DFT-r2SCAN gives Er2WO6 (P2/c) a volume per atom of 12.1 Å³/atom.

DFT-r2SCAN gives Zr3Co2Si7 (P2/m) an absorption cross section per unit volume of a small sphere in water from 400 to 700 nm of 13 μm²/μm³ and an absorption cross section per unit volume of a small sphere in water from 700 to 1350 nm of 4.0 μm²/μm³.

DFT-r2SCAN gives TiCuZn (P-6m2) an unscreened plasma frequency of 4.28 eV, a root-mean-square Fermi velocity of 4.04 ×10⁵ m/s, an interconnect figure of merit ρλ of 11.5 ×10⁻¹⁶ Ω m², a plasma frequency along the direction where it is lowest of 2.49 eV, an ωp,max of 6.53 eV and a product of resistivity and electron mean free path along the most favourable axis of 5.24 ×10⁻¹⁶ Ω m².

DFT-r2SCAN gives La2Pd2Cu3 (C2/m) a hyperbolic spectral bandwidth Δ(ħω) of 0.00 eV and an average interband ε₂ between 800 and 2500 nm of 37.